Computed values

Q: What does DFT (LDA) give for Al₄Br₇ in R3̄m, rhombohedral?
A: The mean atomic volume is 28.6 Å3/atom.

Task: estimate the PET-OMat-S (machine-learned potential) result for ordered Si₀.₅Ge₀.₁₂₅Sn₀.₃₇₅ in Cm, monoclinic (-1.2% (001) biaxial strain).
Answer: mean atomic volume 25.9 Å3/atom

Q: What does DFT (LDA) give for Ge₂SiN₄ in Pm, monoclinic (ε_[010] = +1%, uniaxial)?
A: The distance from nitrogen to the furthest atom in its first coordination sphere is 1.857 Å and the mean lateral strain ε_lat is -0.209 %.

Q: What does PBE0@PBE give for rutile SnO2 in P42/mnm?
A: The theoretical energy gap is 3.70 eV.
In experiments on it, the band gap is 3.5 eV (approximate).

Q: What does DFT-PBEsol give for IrPd2Au3 in C2/m?
A: The theoretical energy gap is 0.00 eV.

Task: estimate the DFT-r2SCAN result for a sheet of HfZrS4 (-3% biaxial strain in its plane).
Answer: mean nearest-neighbour (NN) spacing 2.525 Å, geometric thickness (center to center of the outermost atoms) 2.991 Å, distance from hafnium to the closest atom in its first coordination shell 2.516 Å and distance from hafnium to the furthest atom in its first coordination sphere 2.521 Å

Task: estimate the PBE+D3(BJ) result for TaMoS₄ in P3̄m1, trigonal (-1.6% (101̄0) biaxial strain).
Answer: average DOS within approximately ±0.4 eV of the Fermi level 0.317 states/eV per atom, E_strain 4.494 meV atom⁻¹ and average in-plane stress (tensile positive) -2.422 GPa

Q: What does HSE06@PBE give for calcite-type InBO3 in R-3c (-4.5% biaxial strain in the (10-10) plane, other dimensions held)?
A: The theoretical energy gap is 5.44 eV.
Measurements on unstrained InBO3 (calcite type, R-3c) find a band gap of 5.3 eV (powder).